First-principles data

| compound | case | method | remark | result |
|---|---|---|---|---|
| Si(100)-(2×1), with one H on each dimer atom | band of the symmetric B-Cl stretch of Cl bonded to B (mixed with the motion of the slab's own bonds; Si-B stretch of B bonded to two Cl and Si; one mode per cell) at the reacting site after the step Si-H* + BCl3 → Si-BCl2* + HCl, 1.2 nm² cell | rev-vdW-DF2 | the product may have lower forms; less sure, as it couples to atoms that were held | ω_harm 431 cm-1 |
| a-SiO2 with 4.1 surface OH sites per nm² | band of the Si-O stretch of OH bonded to Si (mixed with the bend of OH bonded to Si; motion of the slab's own bonds; the highest in wavenumber of 3 such; one mode per cell) at the reacting site after the step O-SiHCl2* + H2O → O-SiHCl(OH)* + HCl (earlier: SiHCl3 binds at O-H and loses Cl as HCl), 1.5 nm² cell | DFT-PBEsol | such values missed their lab check in r2SCAN+rVV10; one small patch, and a learned potential made the glass; the product may have lower forms | ω_harm 1031 cm-1 |
| (0001) face of beta-Si3N4 carrying 6.0 NH2 sites and 6.0 NH sites per nm² | band of the Si-N stretch of NH2 bonded to Si (mixed with the motion of the slab's own bonds; 4 modes per cell) at the reacting site before the step N-H* + MoF6 → N-MoF5* + HF, 1.5 nm² cell | r2SCAN+rVV10 | such values missed their lab check in r2SCAN+rVV10 | harmonic freq. (intensity-weighted avg.) 834 cm-1; harmonic band position after H → D exchange 790 cm-1 |
| hydroxylated m-HfO2(001) surface at a bridging OH coverage of 7.6 nm⁻² | band of the bend of OH bonded to two Hf (the 3rd highest in wavenumber of 5 such; 4 modes per cell) at the reacting site after the step O-H* + HfCl4 → O-HfCl3* + HCl, 1.1 nm² cell | rev-vdW-DF2 | such values missed their lab check in r2SCAN+rVV10; the product may have lower forms | harmonic freq. (intensity-weighted avg.) 746 cm-1 |